Cu₃MgV₄O₁₄ (space group P1) by Boltzmann equation in r2SCAN+U → relative contribution of phonon coherences to the lattice thermal conductivity at 300 K (BTE, r2SCAN+U) 42.56 %, mean phonon Γ/ω at 300 K (r2SCAN+U BTE) 5.03 %
lambda-MnO₂ by Boltzmann equation in r2SCAN+U → relative contribution of phonon coherences to the lattice thermal conductivity at 300 K (BTE, r2SCAN+U) 1.00 %, mean phonon Γ/ω (r2SCAN+U, 300 K) 0.4 %
Ca₃Cu₂O₅ (space group Immm) by Boltzmann equation in r2SCAN+U → relative contribution of phonon coherences to the lattice thermal conductivity at 300 K (BTE, r2SCAN+U) 7.96 %, mean phonon Γ/ω at 300 K (r2SCAN+U BTE) 2.58 %
SrFe(PO₄)F₂ (space group P2₁/c) by Boltzmann equation in r2SCAN+U → relative contribution of phonon coherences to the lattice thermal conductivity at 300 K (BTE, r2SCAN+U) 37.07 %, mean phonon Γ/ω (r2SCAN+U, 300 K) 3.6 %
CrVO4 (space group C2/m) by Boltzmann equation in r2SCAN+U → relative contribution of phonon coherences to the lattice thermal conductivity at 300 K (BTE, r2SCAN+U) 3.37 %, mean phonon Γ/ω (r2SCAN+U, 300 K) 1.6 %
MgMn2Rh2O8 (space group Imm2) by Boltzmann equation in r2SCAN+U → relative contribution of phonon coherences to the lattice thermal conductivity at 300 K (BTE, r2SCAN+U) 0.50 %, mean phonon Γ/ω at 300 K (r2SCAN+U BTE) 0.49 %
LaCuO₃ (space group R3̄c) by Boltzmann equation in r2SCAN+U → relative contribution of phonon coherences to the lattice thermal conductivity at 300 K (BTE, r2SCAN+U) 12.20 %, mean phonon Γ/ω at 300 K (r2SCAN+U BTE) 3.21 %
Na2SO3 (space group P-3) by Boltzmann equation in r2SCAN+U+rVV10 → relative contribution of phonon coherences to the lattice thermal conductivity at 300 K (BTE, r2SCAN+U) 34.94 %, lattice thermal conductivity along the least conductive direction at 300 K (BTE, r2SCAN+U) 1.05 W/(m·K), lattice thermal conductivity anisotropy κ_max/κ_min at 300 K (r2SCAN+U, BTE) 1.40, mean phonon Γ/ω at 300 K (r2SCAN+U BTE) 6.59 %, average lattice thermal conductivity at 300 K (dispersion-corrected r2SCAN+U) 1.33 W/(m·K)
MnSeO3 (space group Pnma) by Boltzmann equation in r2SCAN+U → relative contribution of phonon coherences to the lattice thermal conductivity at 300 K (BTE, r2SCAN+U) 12.09 %, mean phonon Γ/ω (r2SCAN+U, 300 K) 3.2 %
Zn₂MnTa₂O₈ (space group C2/c) by Boltzmann equation in r2SCAN+U → relative contribution of phonon coherences to the lattice thermal conductivity at 300 K (BTE, r2SCAN+U) 12.00 %, mean phonon Γ/ω at 300 K (r2SCAN+U BTE) 2.60 %
FeO (space group C2/c) by Boltzmann equation in r2SCAN+U → relative contribution of phonon coherences to the lattice thermal conductivity at 300 K (BTE, r2SCAN+U) 3.47 %, mean phonon Γ/ω (r2SCAN+U, 300 K) 3.4 %
MgCoF6 (space group R-3) by Boltzmann equation in r2SCAN+U → relative contribution of phonon coherences to the lattice thermal conductivity at 300 K (BTE, r2SCAN+U) 3.98 %, mean phonon Γ/ω at 300 K (r2SCAN+U BTE) 2.07 %
NiHfF₆ (space group R3̄) by Boltzmann equation in r2SCAN+U → relative contribution of phonon coherences to the lattice thermal conductivity at 300 K (BTE, r2SCAN+U) 7.65 %, mean phonon Γ/ω at 300 K (r2SCAN+U BTE) 3.27 %
ordered Sr₀.₂₅Ca₀.₇₅O (space group C2/m) by Boltzmann equation in r2SCAN+U → relative contribution of phonon coherences to the lattice thermal conductivity at 300 K (BTE, r2SCAN+U) 4.25 %, lattice thermal conductivity anisotropy κ_max/κ_min at 300 K (r2SCAN+U, BTE) 1.55, lattice thermal conductivity along the least conductive direction at 300 K (BTE, r2SCAN+U) 6.28 W/(m·K), mean phonon Γ/ω at 300 K (r2SCAN+U BTE) 2.05 %, κ_l,avg (300 K, phonon BTE, r2SCAN+U) 7.73 W/(m·K), r2SCAN+U direction-averaged lattice thermal conductivity κ_L for 20 nm grains at 300 K 3.53 W/(m·K)
LiNbO3-type MnTiO₃ by Boltzmann equation in r2SCAN+U → relative contribution of phonon coherences to the lattice thermal conductivity at 300 K (BTE, r2SCAN+U) 7.00 %, mean phonon Γ/ω at 300 K (r2SCAN+U BTE) 2.30 %
Sr2VCl6 (space group P21/c) by Boltzmann equation in r2SCAN+U → relative contribution of phonon coherences to the lattice thermal conductivity at 300 K (BTE, r2SCAN+U) 21.34 %, mean phonon Γ/ω at 300 K (r2SCAN+U BTE) 4.03 %
ZnMnSn₂O₆ (space group R3) by Boltzmann equation in r2SCAN+U → relative contribution of phonon coherences to the lattice thermal conductivity at 300 K (BTE, r2SCAN+U) 5.11 %, mean phonon Γ/ω at 300 K (r2SCAN+U BTE) 2.25 %
TiSiO₃ (space group C2/m) by Boltzmann equation in r2SCAN+U+rVV10 → relative contribution of phonon coherences to the lattice thermal conductivity at 300 K (BTE, r2SCAN+U) 1.27 %, mean phonon Γ/ω at 300 K (r2SCAN+U BTE) 0.94 %
Mn3Nb6O11 (space group P-3m1) by Boltzmann equation in r2SCAN+U → relative contribution of phonon coherences to the lattice thermal conductivity at 300 K (BTE, r2SCAN+U) 2.51 %, mean phonon Γ/ω (r2SCAN+U, 300 K) 1.1 %
LaNiO₂(O₂) (space group P1̄) by Boltzmann equation in r2SCAN+U → relative contribution of phonon coherences to the lattice thermal conductivity at 300 K (BTE, r2SCAN+U) 2.74 %, mean phonon Γ/ω at 300 K (r2SCAN+U BTE) 2.53 %
CoP₂O₆ (space group C2/c) by Boltzmann equation in r2SCAN+U → relative contribution of phonon coherences to the lattice thermal conductivity at 300 K (BTE, r2SCAN+U) 31.22 %, mean phonon Γ/ω (r2SCAN+U, 300 K) 4.3 %
V₂Si₂O₇ (space group P1̄) by Boltzmann equation in r2SCAN+U → relative contribution of phonon coherences to the lattice thermal conductivity at 300 K (BTE, r2SCAN+U) 5.68 %, mean phonon Γ/ω (r2SCAN+U, 300 K) 2.2 %
Ag₂CuTiO₄ (space group P2/m) by Boltzmann equation in r2SCAN+U → relative contribution of phonon coherences to the lattice thermal conductivity at 300 K (BTE, r2SCAN+U) 5.00 %, mean phonon Γ/ω (r2SCAN+U, 300 K) 3.2 %
Ag₂CuFeO₄ (space group P2/m) by Boltzmann equation in r2SCAN+U → relative contribution of phonon coherences to the lattice thermal conductivity at 300 K (BTE, r2SCAN+U) 1.05 %, mean phonon Γ/ω at 300 K (r2SCAN+U BTE) 1.27 %
CaCu₂V₂O₈ (space group P2₁/c) by Boltzmann equation in r2SCAN+U → relative contribution of phonon coherences to the lattice thermal conductivity at 300 K (BTE, r2SCAN+U) 31.00 %, mean phonon Γ/ω (r2SCAN+U, 300 K) 2.6 %
CaAl₂(PO₄)₂F₂ (space group C2) by Boltzmann equation in r2SCAN+U → relative contribution of phonon coherences to the lattice thermal conductivity at 300 K (BTE, r2SCAN+U) 7.50 %, lattice thermal conductivity anisotropy κ_max/κ_min at 300 K (r2SCAN+U, BTE) 1.22, lattice thermal conductivity along the least conductive direction at 300 K (BTE, r2SCAN+U) 5.48 W/(m·K), mean phonon Γ/ω at 300 K (r2SCAN+U BTE) 1.58 %, average κ_lat (r2SCAN+U, 300 K) 5.91 W/(m·K)
double perovskite Ca₂CoTeO₆ by Boltzmann equation in r2SCAN+U → relative contribution of phonon coherences to the lattice thermal conductivity at 300 K (BTE, r2SCAN+U) 9.33 %, mean phonon Γ/ω (r2SCAN+U, 300 K) 2.1 %
Ni2Mn3O8 (space group C2/m) by Boltzmann equation in r2SCAN+U+rVV10 → relative contribution of phonon coherences to the lattice thermal conductivity at 300 K (BTE, r2SCAN+U) 1.00 %, mean phonon Γ/ω at 300 K (r2SCAN+U BTE) 0.80 %
CaVSi₂O₆ (space group C2/c) by Boltzmann equation in r2SCAN+U+rVV10 → relative contribution of phonon coherences to the lattice thermal conductivity at 300 K (BTE, r2SCAN+U) 6.00 %, mean phonon Γ/ω at 300 K (r2SCAN+U BTE) 1.20 %
Ga₄V₂O₉ (space group P3̄c1) by Boltzmann equation in r2SCAN+U → relative contribution of phonon coherences to the lattice thermal conductivity at 300 K (BTE, r2SCAN+U) 16.85 %, mean phonon Γ/ω (r2SCAN+U, 300 K) 2.9 %
GaV3O8 (space group Cm) by Boltzmann equation in r2SCAN+U → relative contribution of phonon coherences to the lattice thermal conductivity at 300 K (BTE, r2SCAN+U) 19.84 %, mean phonon Γ/ω at 300 K (r2SCAN+U BTE) 4.13 %
NiMnSb₂O₆ (space group C2/c) by Boltzmann equation in r2SCAN+U → relative contribution of phonon coherences to the lattice thermal conductivity at 300 K (BTE, r2SCAN+U) 7.63 %, mean phonon Γ/ω at 300 K (r2SCAN+U BTE) 2.01 %